Relaxed structures from a DFT study of these cases:
- a regular Si-Si bond with added 2 H near the interface of Si4O5N2 on Si(001)
- a regular Si-Si bond near the interface of Si4O5N2 on Si(001)

They can include metastable forms and reference structures, such as a clean host or a free molecule. Learned potentials proposed many of the starting structures, and made any amorphous part.

A periodic cell (H8N22O54Si154, charge +2), relaxed in r2SCAN:
238
Lattice="11.5491 0 0 0 11.5491 0 -0.5436 -0.5228 28.8671" pbc="T T T"
O 10.896 7.233 0.15
O 3.125 11.213 0.083
O 0.318 11.425 0.295
Si 4.76 11.439 0.286
Si 4.984 2.268 0.437
H 4.646 5.133 0.388
Si 10.223 11.408 0.495
Si 9.245 3.768 0.594
Si 2.196 3.568 0.709
Si 4.566 7.513 0.671
O 5.163 5.84 0.862
Si 9.459 7.432 1
Si 2.263 7.571 1.028
Si 1.786 11.344 1.051
O 5.608 8.226 1.671
Si 9.581 1.799 1.862
Si 9.531 9.582 1.953
Si 1.825 5.537 2.088
Si 1.91 1.819 2.241
Si 9.382 5.505 2.222
Si 5.515 9.84 2.191
Si 1.802 9.451 2.356
Si 5.615 2.747 2.559
Si 5.531 5.147 2.573
Si 11.405 1.894 3.424
Si 7.681 1.962 3.404
Si 7.588 9.773 3.36
Si 11.4 5.586 3.457
Si 11.329 9.49 3.511
Si 7.53 5.744 3.601
Si 3.713 1.985 3.721
Si 3.571 5.673 3.699
Si 3.701 9.668 3.676
Si 11.385 -0.059 4.785
Si 7.571 0.052 4.813
Si 11.36 7.552 4.83
Si 7.525 7.782 4.774
Si 11.394 3.743 4.899
Si 7.599 3.799 4.936
Si 3.697 7.677 4.935
Si 3.721 0.022 4.992
Si 3.607 3.826 5.127
Si 1.723 -0.022 6.216
Si 5.679 -0.044 6.244
Si 9.486 -0.019 6.187
Si 1.726 7.635 6.228
Si 5.652 7.649 6.228
Si 9.436 7.639 6.19
Si 5.647 3.764 6.299
Si 9.498 3.8 6.302
Si 1.675 3.785 6.385
Si 1.728 9.584 7.548
Si 9.467 9.585 7.543
Si 5.634 1.833 7.635
Si 9.479 1.845 7.622
Si 5.653 5.723 7.609
Si 9.455 5.748 7.619
Si 5.632 9.569 7.589
Si 1.725 1.825 7.656
Si 1.728 5.751 7.659
Si -0.169 9.587 8.932
Si 3.659 9.565 8.897
Si 7.556 9.562 8.939
Si 3.686 1.81 8.954
Si 7.549 1.816 8.977
Si 11.378 1.821 9.013
Si 3.7 5.711 8.963
Si 7.546 5.705 8.993
Si 11.363 5.745 9.015
Si 3.668 -0.11 10.315
Si 3.69 3.737 10.286
Si 7.531 3.742 10.301
Si -0.162 3.761 10.322
Si -0.161 7.696 10.326
Si 3.668 7.671 10.29
Si 7.543 7.656 10.313
Si -0.162 -0.099 10.373
Si 7.534 -0.1 10.356
Si 5.605 3.734 11.65
Si 9.446 3.694 11.639
Si 5.593 7.719 11.638
Si 1.781 -0.122 11.726
Si 5.572 -0.114 11.688
Si 9.46 -0.106 11.721
Si 1.781 3.708 11.663
Si 1.762 7.627 11.694
Si 9.468 7.676 11.665
Si 5.543 5.743 12.863
Si 9.488 5.665 12.856
Si 5.569 1.803 13.034
Si 1.764 5.637 12.982
Si 1.758 1.803 13.086
Si 9.449 1.81 13.081
Si 1.818 9.515 13.118
Si 9.45 9.546 13.113
Si 5.621 9.571 13.139
Si 7.52 5.808 14.057
Si -0.208 5.469 14.259
Si 3.702 5.707 14.327
Si 7.483 1.755 14.397
Si -0.144 9.455 14.42
Si -0.176 1.736 14.457
Si 3.685 1.846 14.458
Si 7.557 9.659 14.541
Si 3.723 9.492 14.556
Si 7.324 3.885 15.296
Si -0.122 7.393 15.532
Si 7.52 7.578 15.605
Si -0.184 -0.211 15.829
Si 3.743 -0.071 15.835
Si -0.258 3.636 15.841
Si 3.621 3.836 15.762
Si 3.734 7.5 15.893
Si 7.624 0.012 16.071
Si 9.071 3.865 16.745
Si 5.63 4.456 16.825
Si 9.484 7.101 16.763
Si 1.681 6.889 16.931
Si 1.752 0.194 17.034
Si 5.773 6.809 16.955
H 1.734 1.692 17.066
Si 1.705 4.386 17.068
Si 5.588 -0.036 17.322
N 9.295 5.441 17.387
Si 9.673 -0.033 17.489
O 8.317 2.775 17.795
O 1.35 7.837 18.239
O 5.375 10.113 18.221
N 5.662 1.346 18.445
O 6.054 3.955 18.371
N 9.767 7.634 18.409
O 1.984 3.709 18.55
O 6.266 6.972 18.517
O 9.441 10.238 18.471
O 10.239 1.114 18.551
Si 6.918 2.599 18.624
Si 9.714 6.002 18.92
Si 1.849 -0.063 19.361
O 11.146 5.434 19.431
Si 9.367 8.927 19.413
N 3.565 -0.113 19.627
O 3.412 8.656 19.553
Si 4.427 9.926 19.551
Si 1.805 8.363 19.687
Si 4.549 1.311 19.792
Si 7.139 7.025 19.877
Si 10.876 1.307 20.046
N 1.051 1.476 19.961
Si 1.924 3.027 20.021
N 7.792 8.629 20.028
O 7.426 2.278 20.124
N 8.49 5.878 20.091
N 1.185 9.98 20.053
N 3.487 2.518 20.57
O 1.354 7.089 20.686
Si 0.456 5.681 20.79
O 10.355 9.001 20.751
O 5.394 9.676 20.826
O 7.55 -0.349 20.855
O 10.609 -0.021 20.924
O 10.163 2.479 20.921
H 6.164 6.776 20.94
O 1.336 4.281 20.973
Si 6.996 9.697 21.081
Si 7.05 1.15 21.25
Si -0.119 10.162 21.155
N 5.367 1.151 21.362
Si 9.022 5.569 21.68
N 10.747 5.8 22
H 2.885 0.515 22.086
Si 3.866 1.602 22.053
O 8.621 4.103 22.234
Si 9.259 2.621 22.278
O 7.998 1.609 22.481
O 8.127 6.606 22.546
O 7.268 9.181 22.618
O 0.499 10.275 22.663
O 5.65 7.242 23.324
Si 7.226 7.707 23.272
O 10.18 2.392 23.588
O 3.899 2.017 23.657
H 1.296 4.673 23.665
Si 10.948 6.056 23.681
O 10.782 7.634 24.062
Si 0.977 10.777 24.134
H 7.022 4.421 24.233
O 2.502 -0.202 24.317
N 0.834 5.328 24.283
O 3.197 7.907 24.278
O 9.666 5.415 24.47
O 0.063 0.458 24.635
Si 4.689 7.366 24.608
Si 3.551 0.905 24.827
Si 10.489 1.572 24.937
N 7.839 7.616 24.883
N 0.875 9.364 25.096
N 7.13 4.828 25.157
O 4.932 0.189 25.273
Si 8.406 5.986 25.295
Si 10.9 8.648 25.321
O 4.602 5.886 25.36
O 9.804 9.82 25.435
Si 2.173 8.35 25.483
O 9.2 0.82 25.576
N 5.369 8.464 25.734
H 5.283 2.915 25.77
Si 1.286 5.429 25.93
N 7.284 10.386 25.921
O 11.029 2.639 26.026
Si 7.05 8.681 25.97
O 3.035 1.768 26.128
Si 5.777 5.087 26.136
O 1.783 6.939 26.191
Si 8.89 10.915 26.211
O 2.444 4.347 26.371
Si 5.941 -0.257 26.474
N 5.114 3.451 26.632
O 2.956 9.205 26.594
O 10.864 7.819 26.706
N 8.832 6.062 26.941
O 6.614 1.137 27.036
Si 3.288 3.127 26.965
N -0.047 5.157 26.993
Si 4.449 8.914 27.088
Si -0.471 3.529 27.361
Si 10.428 6.43 27.415
O 6.263 5.798 27.505
O 7.34 8.236 27.515
N 5.056 10.407 27.702
O 9.132 10.941 27.827
Si 6.097 2.397 27.899
Si 7.596 6.681 27.96
O 4.353 7.649 28.108
O 9.73 3.495 28.232
O 0.661 2.858 28.3
H 1.25 7.232 28.511
O 7.252 3.234 28.629
N 3.221 2.95 28.695

A periodic cell (H8N22O54Si154, charge +2), relaxed in HSE06:
238
Lattice="11.5491 0 0 0 11.5491 0 -0.5436 -0.5228 28.8671" pbc="T T T"
O 10.889 7.251 0.145
O 3.103 11.181 0.09
O 0.306 11.41 0.312
Si 4.732 11.434 0.261
Si 4.923 2.225 0.399
Si 10.218 11.399 0.505
Si 9.227 3.772 0.595
Si 2.178 3.558 0.718
Si 4.626 7.528 0.661
O 5.26 6.012 0.913
Si 9.455 7.449 0.987
Si 2.315 7.588 1.034
Si 1.774 11.322 1.061
O 5.599 8.372 1.649
Si 9.6 1.798 1.861
Si 9.523 9.587 1.97
Si 1.842 5.552 2.072
Si 1.889 1.803 2.244
Si 9.396 5.521 2.211
Si 5.492 9.939 2.201
Si 1.792 9.439 2.371
H 5.634 3.953 2.452
Si 5.525 5.576 2.477
Si 5.593 2.339 2.576
Si 7.733 1.907 3.43
Si 11.402 1.886 3.442
Si 11.418 5.593 3.442
Si 7.576 9.793 3.37
Si 11.321 9.49 3.523
Si 7.56 5.751 3.608
Si 3.558 5.701 3.692
Si 3.685 9.691 3.689
Si 3.646 1.934 3.774
Si 11.38 -0.066 4.801
Si 11.358 7.549 4.831
Si 7.53 7.796 4.784
Si 7.594 0.028 4.865
Si 7.575 3.795 4.914
Si 11.398 3.752 4.888
Si 3.694 7.697 4.947
Si 3.692 -0.006 5.058
Si 3.644 3.841 5.103
Si 9.503 -0.029 6.224
Si 1.72 7.64 6.232
Si 9.441 7.642 6.196
Si 5.654 7.652 6.231
Si 1.696 -0.03 6.254
Si 5.679 -0.043 6.265
Si 5.654 3.763 6.304
Si 9.491 3.793 6.278
Si 1.692 3.789 6.358
Si 5.637 1.836 7.645
Si 9.482 1.853 7.626
Si 1.734 5.747 7.648
Si 5.655 5.725 7.609
Si 9.447 5.739 7.606
Si 1.719 9.575 7.569
Si 5.635 9.565 7.6
Si 9.474 9.574 7.564
Si 1.726 1.84 7.655
Si 3.659 9.564 8.901
Si 7.559 9.56 8.947
Si -0.168 1.834 9.013
Si 3.684 1.813 8.955
Si 7.553 1.818 8.981
Si 3.701 5.71 8.96
Si 7.548 5.705 8.991
Si 11.362 5.737 8.999
Si -0.169 9.579 8.952
Si 3.668 -0.108 10.314
Si 3.692 3.74 10.284
Si 7.533 3.744 10.3
Si -0.161 3.767 10.322
Si -0.161 7.682 10.325
Si 3.668 7.669 10.289
Si 7.545 7.653 10.315
Si -0.159 -0.093 10.37
Si 7.537 -0.099 10.356
Si 5.606 3.733 11.644
Si 9.447 3.697 11.636
Si 5.593 7.718 11.633
Si 1.783 -0.119 11.723
Si 5.574 -0.113 11.685
Si 9.463 -0.103 11.718
Si 1.783 3.712 11.659
Si 1.762 7.622 11.691
Si 9.47 7.672 11.662
Si 5.543 5.742 12.853
Si 9.491 5.666 12.852
Si 5.571 1.804 13.028
Si 1.768 5.638 12.98
Si 1.76 1.806 13.079
Si 9.451 1.814 13.074
Si 1.818 9.513 13.11
Si 9.453 9.546 13.105
Si 5.623 9.57 13.133
Si 7.519 5.809 14.042
Si -0.205 5.472 14.252
Si 3.708 5.705 14.318
Si -0.174 1.741 14.447
Si 3.687 1.847 14.448
Si 7.486 1.756 14.388
Si -0.143 9.457 14.413
Si 3.724 9.488 14.546
Si 7.559 9.66 14.532
Si 7.328 3.889 15.282
Si -0.119 7.394 15.526
Si 7.524 7.573 15.588
Si 3.625 3.837 15.749
Si -0.184 -0.204 15.815
Si 3.739 -0.071 15.819
Si -0.257 3.643 15.827
Si 3.743 7.495 15.879
Si 7.623 0.014 16.058
Si 9.073 3.871 16.732
Si 5.634 4.458 16.808
Si 9.483 7.094 16.752
Si 5.782 6.807 16.945
Si 1.691 6.886 16.915
Si 1.75 0.21 17.016
H 1.733 1.709 17.026
Si 1.708 4.388 17.05
Si 5.582 -0.03 17.306
N 9.303 5.44 17.383
Si 9.673 -0.028 17.477
O 8.311 2.77 17.762
O 1.375 7.827 18.227
O 5.37 10.123 18.203
O 6.056 3.949 18.348
N 5.656 1.353 18.417
N 9.755 7.638 18.392
O 9.44 10.239 18.446
O 10.237 1.114 18.542
O 1.977 3.715 18.531
O 6.283 6.974 18.501
Si 6.918 2.595 18.598
Si 9.713 6.012 18.916
Si 1.85 -0.053 19.344
O 11.143 5.454 19.434
Si 9.368 8.935 19.397
O 3.419 8.666 19.544
Si 4.427 9.939 19.535
N 3.565 -0.102 19.601
Si 1.816 8.366 19.673
Si 4.547 1.321 19.766
N 1.052 1.483 19.94
Si 7.149 7.037 19.866
Si 10.879 1.305 20.035
Si 1.922 3.036 20.002
N 7.796 8.642 20.019
N 1.196 9.984 20.032
O 7.433 2.264 20.091
N 8.496 5.893 20.09
N 3.484 2.521 20.545
O 1.36 7.099 20.676
O 10.368 9.007 20.722
Si 0.459 5.694 20.787
O 5.396 9.69 20.805
O 7.55 -0.348 20.868
O 10.622 -0.027 20.902
O 10.169 2.461 20.928
H 6.165 6.793 20.925
O 1.336 4.292 20.952
Si 6.993 9.7 21.075
Si -0.106 10.162 21.136
Si 7.049 1.156 21.23
N 5.367 1.165 21.326
Si 9.028 5.579 21.677
Si 3.867 1.603 22.023
N 10.753 5.815 22.002
H 2.894 0.509 22.058
O 8.642 4.106 22.215
Si 9.26 2.62 22.277
O 7.984 1.628 22.463
O 8.115 6.601 22.538
O 7.245 9.167 22.606
O 0.506 10.283 22.644
O 5.635 7.224 23.316
Si 7.207 7.696 23.261
O 3.911 2.015 23.621
O 10.158 2.381 23.6
H 1.297 4.687 23.671
Si 10.939 6.055 23.69
O 10.773 7.629 24.08
Si 0.977 10.781 24.119
O 2.493 -0.179 24.294
H 7.01 4.407 24.262
N 0.814 5.315 24.298
O 3.19 7.885 24.274
O 9.645 5.42 24.458
O 0.051 0.45 24.626
Si 4.685 7.357 24.606
Si 3.554 0.92 24.8
Si 10.485 1.566 24.947
N 7.819 7.618 24.871
N 0.875 9.364 25.075
N 7.12 4.829 25.176
O 4.924 0.194 25.262
Si 8.392 5.995 25.291
Si 10.903 8.652 25.327
O 4.605 5.888 25.374
Si 2.166 8.339 25.473
O 9.797 9.812 25.46
O 9.204 0.812 25.596
N 5.361 8.478 25.71
H 5.268 2.925 25.81
Si 1.271 5.422 25.944
N 7.276 10.398 25.924
O 11.028 2.626 26.043
Si 7.037 8.692 25.956
O 3.046 1.8 26.082
Si 5.772 5.093 26.162
O 1.77 6.934 26.185
Si 8.884 10.911 26.227
O 2.42 4.344 26.406
Si 5.925 -0.247 26.469
O 2.949 9.2 26.573
N 5.102 3.462 26.67
O 10.885 7.83 26.715
N 8.834 6.095 26.929
O 6.578 1.149 27.047
Si 3.271 3.122 26.984
N -0.071 5.156 26.994
Si 4.441 8.915 27.069
Si -0.514 3.534 27.369
Si 10.427 6.447 27.413
O 6.282 5.809 27.511
O 7.33 8.252 27.499
N 5.039 10.408 27.688
O 9.117 10.937 27.844
Si 6.06 2.401 27.921
Si 7.598 6.705 27.947
O 4.361 7.665 28.089
O 9.651 3.5 28.187
O 0.56 2.884 28.38
H 1.247 7.249 28.538
N 3.133 2.811 28.676
O 7.202 3.199 28.708

A periodic cell (H8N22O54Si154, charge +2), relaxed in HSE06:
238
Lattice="11.5491 0 0 0 11.5491 0 -0.5436 -0.5228 28.8671" pbc="T T T"
O 10.902 7.251 0.129
O 0.393 11.33 0.31
O 3.31 11.26 0.348
Si 4.431 7.48 0.543
Si 10.301 11.394 0.511
Si 9.355 3.797 0.617
O 5.065 5.967 0.61
Si 4.941 11.151 0.645
Si 2.193 3.576 0.678
Si 5.193 3.183 0.786
Si 9.481 7.43 0.991
Si 2.163 7.604 0.974
Si 1.841 11.33 1.127
Si 9.575 1.753 1.842
H 5.615 4.172 1.892
O 5.396 7.845 1.898
Si 1.792 5.546 2.033
Si 9.557 9.554 1.963
Si 5.487 1.381 2.146
Si 1.837 1.817 2.222
Si 9.418 5.515 2.232
Si 5.505 5.924 2.239
Si 5.508 9.52 2.337
Si 1.802 9.415 2.398
Si 7.589 1.708 3.27
Si 11.363 1.85 3.429
Si 7.617 9.594 3.39
Si 11.419 5.559 3.463
Si 7.492 5.657 3.501
Si 11.326 9.442 3.537
Si 3.691 1.735 3.628
Si 3.603 5.632 3.575
Si 3.663 9.541 3.772
Si 7.48 3.643 4.74
Si 11.357 7.499 4.847
Si 7.537 7.632 4.799
Si 11.363 11.44 4.795
Si 7.562 11.455 4.807
Si 3.713 3.7 4.912
Si 11.383 3.695 4.874
Si 3.658 7.538 4.974
Si 3.641 11.453 5.05
Si 1.754 3.689 6.242
Si 5.642 3.679 6.232
Si 9.41 3.702 6.166
Si 9.437 7.541 6.205
Si 5.639 7.558 6.228
Si 5.652 11.421 6.227
Si 9.465 11.434 6.188
Si 1.702 7.546 6.258
Si 1.667 11.434 6.261
Si 9.451 9.497 7.545
Si 1.728 1.783 7.615
Si 5.624 1.764 7.598
Si 9.443 1.788 7.566
Si 1.74 5.619 7.607
Si 5.647 5.624 7.58
Si 9.419 5.617 7.568
Si 1.701 9.495 7.573
Si 5.615 9.49 7.578
Si 3.679 1.752 8.928
Si 7.534 1.759 8.949
Si 3.695 5.631 8.937
Si 3.647 9.501 8.893
Si 7.538 9.496 8.93
Si 11.355 9.504 8.939
Si 11.36 1.781 8.954
Si 7.533 5.628 8.971
Si 11.351 5.622 8.951
Si 3.659 -0.163 10.299
Si 7.522 -0.153 10.335
Si -0.176 -0.144 10.332
Si -0.179 3.686 10.307
Si 3.684 3.672 10.271
Si 7.52 3.676 10.287
Si -0.176 7.589 10.284
Si 3.658 7.598 10.269
Si 7.531 7.585 10.293
Si 9.434 3.639 11.627
Si 1.77 3.654 11.643
Si 5.596 3.68 11.636
Si 9.462 7.609 11.639
Si 5.581 7.663 11.619
Si 1.763 -0.164 11.7
Si 5.564 -0.158 11.673
Si 9.453 -0.147 11.696
Si 1.745 7.561 11.665
Si 9.48 5.613 12.844
Si 5.534 5.692 12.846
Si 5.561 1.758 13.026
Si 1.753 5.585 12.964
Si 1.747 1.759 13.071
Si 9.44 1.764 13.07
Si 1.801 9.465 13.086
Si 5.614 9.525 13.118
Si 9.446 9.498 13.082
Si 7.512 5.772 14.037
Si -0.215 5.436 14.25
Si 3.693 5.669 14.306
Si -0.184 1.712 14.448
Si 7.476 1.723 14.389
Si 3.674 1.813 14.444
Si -0.154 9.421 14.403
Si 3.71 9.458 14.531
Si 7.552 9.628 14.52
Si 7.323 3.859 15.284
Si -0.127 7.361 15.527
Si 7.522 7.543 15.58
Si 3.609 3.809 15.745
Si -0.186 -0.234 15.811
Si 3.732 -0.101 15.82
Si -0.268 3.616 15.838
Si 3.734 7.466 15.864
Si 7.614 -0.012 16.063
Si 9.059 3.855 16.747
Si 5.619 4.444 16.795
Si 9.477 7.075 16.761
Si 5.777 6.794 16.941
Si 1.688 6.871 16.919
Si 1.745 0.19 17.021
H 1.727 1.69 17.017
Si 1.702 4.369 17.061
Si 5.571 -0.038 17.322
N 9.28 5.425 17.407
Si 9.676 -0.038 17.473
O 8.291 2.756 17.776
O 1.389 7.831 18.226
O 5.351 10.12 18.223
O 6.03 3.947 18.34
N 5.641 1.344 18.442
N 9.751 7.632 18.399
O 10.237 1.109 18.539
O 1.98 3.71 18.549
O 6.276 6.977 18.5
O 9.462 10.233 18.45
Si 6.892 2.599 18.606
Si 9.691 6.01 18.935
Si 1.84 -0.05 19.355
Si 9.377 8.936 19.404
O 11.12 5.447 19.452
N 3.552 -0.099 19.634
O 3.414 8.67 19.58
Si 4.419 9.945 19.563
Si 1.809 8.371 19.679
Si 4.533 1.322 19.798
Si 7.132 7.067 19.87
Si 10.867 1.313 20.035
N 1.042 1.488 19.95
Si 1.915 3.04 20.024
N 7.794 8.667 20.012
N 1.185 9.988 20.044
O 7.393 2.317 20.112
N 8.478 5.929 20.119
N 3.474 2.526 20.585
O 1.35 7.103 20.676
O 10.366 9.021 20.742
O 7.549 -0.303 20.832
Si 0.443 5.704 20.794
O 5.405 9.709 20.823
O 10.616 -0.011 20.918
O 10.143 2.48 20.907
H 6.148 6.841 20.934
O 1.32 4.301 20.967
Si 7.007 9.743 21.063
Si 7.037 1.187 21.235
Si -0.106 10.18 21.158
N 5.357 1.164 21.357
Si 9.013 5.632 21.709
N 10.745 5.867 22.014
H 2.882 0.536 22.12
Si 3.871 1.615 22.072
O 8.636 4.15 22.229
Si 9.244 2.658 22.261
O 7.975 1.66 22.465
O 8.093 6.649 22.585
O 7.306 9.251 22.6
O 0.525 10.332 22.666
Si 7.224 7.799 23.29
O 5.633 7.404 23.358
O 10.152 2.424 23.575
O 3.958 2.022 23.676
H 1.371 4.868 23.652
Si 10.957 6.157 23.688
O 10.779 7.74 24.048
Si 0.981 10.854 24.142
H 7.009 4.526 24.211
N 0.855 5.453 24.295
O 3.206 8.073 24.336
O 2.493 -0.106 24.374
O 9.671 5.525 24.471
O 0.039 0.518 24.626
Si 4.694 7.524 24.656
Si 3.56 0.984 24.896
Si 10.471 1.633 24.932
N 7.818 7.728 24.908
N 7.112 4.942 25.128
N 0.866 9.457 25.131
Si 8.399 6.087 25.285
Si 10.892 8.728 25.326
O 4.897 0.249 25.446
O 4.602 6.033 25.373
Si 2.177 8.473 25.546
O 9.773 9.879 25.456
O 9.196 0.89 25.609
H 5.29 3.013 25.815
N 5.366 8.611 25.805
Si 1.326 5.534 25.939
O 10.993 2.724 25.999
Si 7.053 8.802 26.023
N 7.267 10.521 26.045
O 3.042 1.914 26.141
Si 5.771 5.209 26.121
O 1.82 7.043 26.23
Si 8.9 10.99 26.256
O 2.49 4.468 26.385
Si 5.918 -0.14 26.659
N 5.131 3.579 26.656
O 10.869 7.863 26.688
O 2.947 9.323 26.677
N 8.844 6.113 26.926
Si 3.294 3.24 27.028
N -0.01 5.22 26.979
Si 4.451 9.075 27.16
O 6.462 1.268 27.285
Si -0.384 3.581 27.339
Si 10.44 6.471 27.394
O 6.283 5.919 27.471
O 7.401 8.315 27.539
Si 7.624 6.749 27.948
N 5.092 10.495 27.896
O 9.211 10.992 27.852
Si 6.153 2.691 27.97
O 0.819 2.872 28.152
O 4.441 7.865 28.231
O 9.953 3.537 28.376
O 7.479 3.391 28.503
H 1.102 7.346 28.494
N 3.223 3.017 28.748

A periodic cell (H8N22O54Si154, charge +1, net moment 1 μB), relaxed in HSE06:
238
Lattice="11.5491 0 0 0 11.5491 0 -0.5436 -0.5228 28.8671" pbc="T T T"
O 3.045 11.184 0.032
O 10.886 7.268 0.158
Si 4.673 11.464 0.208
O 0.277 11.417 0.309
Si 4.92 2.222 0.441
Si 10.192 11.407 0.522
Si 9.233 3.779 0.628
Si 2.189 3.579 0.744
Si 4.638 7.608 0.673
O 5.27 6.11 0.843
Si 9.452 7.454 1.006
Si 1.75 11.33 1.046
Si 2.326 7.612 1.056
O 5.61 8.496 1.61
Si 9.589 1.797 1.892
H 5.632 3.954 2.038
Si 9.504 9.595 1.987
Si 1.853 5.568 2.089
Si 1.9 1.796 2.25
Si 9.38 5.531 2.239
Si 5.471 10.072 2.162
Si 5.532 5.417 2.324
Si 1.782 9.46 2.379
Si 5.615 1.688 2.558
Si 11.412 1.881 3.447
Si 11.418 5.598 3.441
Si 7.546 9.82 3.364
Si 7.736 1.912 3.472
Si 11.312 9.497 3.53
Si 3.63 5.682 3.64
Si 7.488 5.767 3.567
Si 3.688 9.713 3.679
Si 3.666 1.863 3.775
Si 11.376 -0.068 4.818
Si 11.358 7.55 4.832
Si 7.52 7.8 4.756
Si 7.619 0.027 4.887
Si 7.569 3.821 4.892
Si 11.406 3.752 4.886
Si 3.71 7.683 4.896
Si 3.681 3.817 5.043
Si 3.653 -0.031 5.1
Si 1.741 7.631 6.206
Si 9.429 7.641 6.181
Si 5.651 7.654 6.214
Si 1.674 -0.057 6.293
Si 5.676 -0.05 6.26
Si 9.51 -0.044 6.251
Si 1.728 3.771 6.321
Si 5.661 3.755 6.29
Si 9.485 3.795 6.261
Si 5.639 1.832 7.637
Si 9.483 1.858 7.622
Si 1.749 5.732 7.62
Si 5.655 5.722 7.591
Si 9.451 5.737 7.595
Si 1.713 9.544 7.581
Si 5.635 9.559 7.595
Si 9.481 9.555 7.573
Si 1.727 1.839 7.652
Si 3.706 5.706 8.949
Si 3.661 9.556 8.901
Si 7.558 9.551 8.946
Si -0.166 1.838 9.01
Si 3.688 1.81 8.951
Si 7.554 1.815 8.976
Si 7.548 5.7 8.978
Si 11.374 5.731 8.98
Si -0.169 9.556 8.964
Si 3.67 -0.112 10.31
Si 3.694 3.737 10.278
Si 7.533 3.743 10.294
Si -0.159 3.768 10.319
Si 7.546 7.644 10.312
Si -0.155 7.662 10.331
Si 3.672 7.66 10.287
Si -0.156 -0.098 10.362
Si 7.54 -0.104 10.351
Si 5.608 3.731 11.641
Si 9.448 3.696 11.632
Si 5.596 7.71 11.632
Si 1.784 -0.122 11.72
Si 5.576 -0.117 11.682
Si 9.467 -0.107 11.713
Si 1.786 3.711 11.656
Si 1.768 7.614 11.693
Si 9.472 7.66 11.662
Si 5.545 5.737 12.855
Si 9.49 5.659 12.857
Si 5.573 1.801 13.026
Si 1.772 5.632 12.983
Si 1.762 1.804 13.076
Si 9.453 1.811 13.07
Si 1.82 9.51 13.109
Si 9.456 9.54 13.101
Si 5.626 9.566 13.13
Si 7.52 5.803 14.047
Si -0.203 5.47 14.254
Si 3.712 5.701 14.322
Si -0.173 1.74 14.446
Si 3.689 1.845 14.447
Si 7.488 1.754 14.387
Si -0.141 9.454 14.413
Si 3.727 9.486 14.546
Si 7.563 9.655 14.53
Si 7.33 3.885 15.288
Si -0.117 7.392 15.529
Si 7.528 7.57 15.591
Si -0.183 -0.205 15.816
Si 3.741 -0.073 15.82
Si -0.256 3.64 15.829
Si 3.627 3.833 15.753
Si 3.746 7.493 15.882
Si 7.624 0.012 16.059
Si 9.074 3.87 16.738
Si 5.635 4.454 16.813
Si 9.487 7.093 16.757
Si 5.786 6.804 16.948
Si 1.694 6.884 16.917
Si 1.752 0.208 17.018
H 1.736 1.707 17.033
Si 1.709 4.385 17.052
Si 5.583 -0.03 17.309
N 9.307 5.439 17.391
Si 9.674 -0.028 17.479
O 8.312 2.772 17.773
O 1.377 7.823 18.233
O 5.369 10.122 18.207
N 5.657 1.35 18.425
O 6.054 3.947 18.356
N 9.758 7.639 18.398
O 10.237 1.117 18.545
O 1.975 3.714 18.536
O 6.291 6.973 18.505
O 9.444 10.24 18.452
Si 6.918 2.594 18.605
Si 9.717 6.013 18.923
Si 1.85 -0.054 19.346
O 11.145 5.456 19.445
Si 9.372 8.936 19.403
O 3.419 8.666 19.549
Si 4.427 9.939 19.539
N 3.565 -0.103 19.606
Si 1.816 8.365 19.678
Si 4.547 1.32 19.774
N 1.05 1.482 19.944
Si 7.153 7.037 19.872
Si 10.877 1.306 20.038
Si 1.921 3.035 20.006
N 7.799 8.644 20.024
N 1.196 9.983 20.035
O 7.432 2.264 20.098
N 8.5 5.894 20.096
N 3.482 2.52 20.549
O 1.362 7.099 20.683
O 10.372 9.008 20.729
Si 0.459 5.694 20.8
O 5.396 9.689 20.808
O 7.546 -0.347 20.877
O 10.616 -0.029 20.897
O 10.171 2.459 20.938
H 6.166 6.794 20.926
O 1.337 4.29 20.958
Si 6.993 9.699 21.083
Si -0.104 10.166 21.142
Si 7.047 1.158 21.239
N 5.365 1.169 21.336
Si 9.032 5.582 21.687
Si 3.862 1.607 22.033
N 10.756 5.815 22.015
H 2.899 0.505 22.062
O 8.642 4.107 22.216
Si 9.261 2.622 22.289
O 7.985 1.629 22.47
O 8.116 6.608 22.536
O 7.242 9.166 22.611
O 0.512 10.309 22.644
O 5.636 7.216 23.313
Si 7.205 7.694 23.271
O 3.887 2.04 23.621
O 10.155 2.389 23.614
H 1.274 4.663 23.701
Si 10.937 6.057 23.708
O 10.767 7.631 24.091
Si 0.974 10.797 24.13
O 2.484 -0.15 24.308
H 7.014 4.405 24.277
N 0.813 5.319 24.315
O 3.188 7.871 24.26
O 9.635 5.421 24.46
O 0.041 0.461 24.636
Si 4.684 7.349 24.607
Si 3.546 0.951 24.818
N 7.819 7.622 24.876
Si 10.479 1.578 24.969
N 0.868 9.367 25.061
O 4.93 0.234 25.247
N 7.121 4.831 25.189
Si 8.39 5.999 25.308
Si 10.897 8.66 25.338
O 4.608 5.882 25.372
Si 2.164 8.344 25.455
O 9.793 9.821 25.473
O 9.198 0.82 25.608
N 5.359 8.479 25.698
H 5.275 2.924 25.853
N 7.267 10.411 25.915
Si 1.276 5.431 25.965
Si 7.031 8.702 25.957
O 3.048 1.828 26.102
O 11.02 2.64 26.06
Si 5.772 5.095 26.179
O 1.768 6.949 26.183
Si 8.872 10.918 26.242
O 2.427 4.359 26.426
Si 5.918 -0.226 26.464
O 2.951 9.235 26.522
N 5.105 3.472 26.704
O 10.888 7.837 26.723
N 8.838 6.107 26.941
Si 3.28 3.142 27.026
N -0.068 5.166 27.011
Si 4.431 8.935 27.049
O 6.572 1.162 27.057
Si -0.501 3.541 27.397
Si 10.43 6.457 27.432
O 6.288 5.837 27.504
O 7.335 8.269 27.497
N 5.024 10.426 27.657
O 9.09 10.944 27.856
Si 6.063 2.398 27.967
Si 7.6 6.724 27.96
O 4.319 7.695 28.062
O 9.675 3.505 28.228
O 0.595 2.889 28.378
H 1.247 7.264 28.561
N 3.157 2.853 28.719
O 7.224 3.207 28.709
